{"compound": "Sn3PtS7Se", "space_group": "Cm, No. 8", "system": "Sn-site Sb (Sb_Sn) (next to 6 S), sublattice concentration 1/6", "method": "PET-OMat-S (machine-learned potential)", "substitution energy [eV]": 1.03}
{"compound": "SbGaSe2Te", "system": "Br substituting for Se (2-fold site) in a sheet, 1 in 8", "method": "DFT (LDA)", "remark": "doubtful: it includes the strain energy of another functional's geometry", "substitution energy [eV]": -0.58}
{"compound": "L21 MnRh2Al", "system": "Mn-site Ni (Ni_Mn), sublattice concentration 1/8", "method": "AM05", "remark": "doubtful: it includes the strain energy of another functional's geometry", "substitution energy [eV]": 0.53}
{"compound": "Li4Ca2MgSi2N6", "space_group": "C2/m", "system": "Bi substituting for Si, 1 in 4", "method": "DFT (r2SCAN)", "substitution energy [eV]": 7.82}
{"compound": "TaSn4S6Se4", "space_group": "P3m1", "system": "Bi substituting for Sn (site 2 of 4), 1 in 12", "method": "rVV10", "substitution energy [eV]": 0.98}
{"compound": "wurtzite GaAs", "space_group": "P63mc", "system": "Rh substituting for Ga, 1 in 24", "method": "MACE-MPA-0 (machine-learned potential)", "substitution energy [eV]": 1.25}
{"compound": "distrontium stannate", "space_group": "P42/ncm, No. 138", "system": "Sn-site Pd (Pd_Sn), sublattice concentration 1/4", "method": "DFT (LDA)", "remark": "doubtful: it includes the strain energy of another functional's geometry", "substitution energy [eV]": 3.60}
{"compound": "cubic titanium(IV) carbide", "system": "C-site Si (Si_C), sublattice concentration 1/27", "method": "DFT (r2SCAN)", "substitution energy [eV]": 3.51}
{"compound": "AgNCO", "space_group": "P21/m", "system": "Ru substituting for Ag, 1 in 8", "method": "hybrid DFT (HSE06)", "remark": "doubtful: it includes the strain energy of another functional's geometry", "substitution energy [eV]": 2.08}
{"compound": "Si4C3Ge", "space_group": "Pmm2, No. 25", "system": "C-site P (P_C) (site 2 of 2), sublattice concentration 1/12", "method": "DFT (PBEsol)", "substitution energy [eV]": 0.51}
{"compound": "Sc3Se", "space_group": "Pnma, No. 62", "system": "Sc-site La (La_Sc) (14-fold site), sublattice concentration 1/24", "method": "DFT (r2SCAN)", "substitution energy [eV]": 0.45}
{"compound": "Ru3CuAl4", "space_group": "Pmmm, No. 47", "system": "Al-site Pb (Pb_Al) (next to 6 Al and 8 Ru), sublattice concentration 1/16", "method": "hybrid DFT (HSE06)", "substitution energy [eV]": 3.33}
{"compound": "Sc2FePt", "space_group": "Fm-3m, No. 225", "system": "Fe-site Al (Al_Fe), sublattice concentration 1/8", "method": "DFT (r2SCAN)", "remark": "doubtful", "substitution energy [eV]": -2.27}
{"compound": "zinc-blende cadmium monosulfide", "system": "S-site Si (Si_S), sublattice concentration 1/16", "method": "SevenNet-l3i5 (machine-learned potential)", "substitution energy [eV]": 3.20}
{"compound": "Hf2Au2In", "space_group": "P42/mnm, No. 136", "system": "In-site Sn (Sn_In), sublattice concentration 1/8", "method": "DFT (r2SCAN)", "substitution energy [eV]": 0.38}
{"compound": "SrCa2Cu2", "space_group": "P4/mbm, No. 127", "system": "Sr-site K (K_Sr), sublattice concentration 1/6", "method": "hybrid DFT (HSE06)", "remark": "doubtful: it includes the strain energy of another functional's geometry", "substitution energy [eV]": 0.74}
{"compound": "Mg2Rh5ZnB2", "space_group": "P4/mbm, No. 127", "system": "Mg-site Cd (Cd_Mg), sublattice concentration 1/8", "method": "vdW-DF3-opt1", "remark": "doubtful: it includes the strain energy of another functional's geometry", "substitution energy [eV]": 1.09}
{"compound": "NaPd3Ge2", "space_group": "Imma, No. 74", "system": "Pd-site Co (Co_Pd) (site 2 of 2), sublattice concentration 1/18", "method": "MACE-MPA-0 (machine-learned potential)", "substitution energy [eV]": 0.98}
{"compound": "Cr3Si-type Nb3Si", "system": "Si-site As (As_Si), sublattice concentration 1/8", "method": "SevenNet-l3i5 (machine-learned potential)", "substitution energy [eV]": -0.01}
{"compound": "Sr2PdNiAs4", "space_group": "Pm, No. 6", "system": "Pd-site Ag (Ag_Pd), sublattice concentration 1/4", "method": "hybrid DFT (HSE06)", "substitution energy [eV]": 1.46}
{"compound": "HfNi2Cu", "space_group": "I4/mmm, No. 139", "system": "Hf-site Zr (Zr_Hf), sublattice concentration 1/8", "method": "PET-MAD-S 1.6 (machine-learned potential)", "substitution energy [eV]": 0.27}
{"compound": "Zr2Zn3Al3", "space_group": "Pmmm, No. 47", "system": "Zr-site Ti (Ti_Zr), sublattice concentration 1/8", "method": "MACE-MPA-0 (machine-learned potential)", "substitution energy [eV]": 0.45}
{"compound": "hexagonal tungsten silicide", "space_group": "P6222, No. 180", "system": "W-site Pt (Pt_W), sublattice concentration 1/9", "method": "r2SCAN+rVV10", "substitution energy [eV]": 2.25}
{"compound": "molybdenum", "system": "substitutional Cd dopant (Cd_Mo), sublattice concentration 1/32", "method": "PET-OMAD-S (machine-learned potential)", "substitution energy [eV]": 1.54}
{"compound": "Ta3S5", "space_group": "P1, No. 1", "system": "S-site Cl (Cl_S) (site 7 of 10), sublattice concentration 1/20", "method": "hybrid DFT (HSE06)", "remark": "doubtful: it includes the strain energy of another functional's geometry", "substitution energy [eV]": 0.58}
{"compound": "MoIr2Co", "space_group": "Cmcm, No. 63", "system": "Co-site Ni (Ni_Co), sublattice concentration 1/8", "method": "DFT (PBEsol)", "substitution energy [eV]": 0.18}
{"compound": "ZrAuGa", "space_group": "Pnma, No. 62", "system": "Ga-site Si (Si_Ga), sublattice concentration 1/8", "method": "MACE-MPA-0+D3(BJ) (machine-learned potential)", "substitution energy [eV]": -0.46}
{"compound": "PtGaSi", "space_group": "F-43m", "system": "Pb substituting for Si, 1 in 8", "method": "DFT (LDA)", "remark": "doubtful: it includes the strain energy of another functional's geometry", "substitution energy [eV]": 1.19}
{"compound": "gamma-titanium monoaluminide", "space_group": "P4/mmm, No. 123", "system": "Al-site Pb (Pb_Al), sublattice concentration 1/16", "method": "hybrid DFT (HSE06)", "substitution energy [eV]": 0.92}
{"compound": "Ir7Ga", "space_group": "Fm-3m", "system": "Al substituting for Ga, 1 in 4", "method": "DFT (r2SCAN)", "substitution energy [eV]": -1.31}
{"compound": "Co2ZrSi2", "space_group": "I4/mmm, No. 139", "system": "Si-site Ge (Ge_Si), sublattice concentration 1/10", "method": "DFT (r2SCAN)", "substitution energy [eV]": 0.83}
{"compound": "Sr2Au3Ga4Sb", "space_group": "C222, No. 21", "system": "Ga-site In (In_Ga) (site 1 of 3), sublattice concentration 1/12", "method": "r2SCAN+SOC", "remark": "doubtful: it includes the strain energy of another functional's geometry", "substitution energy [eV]": 0.08}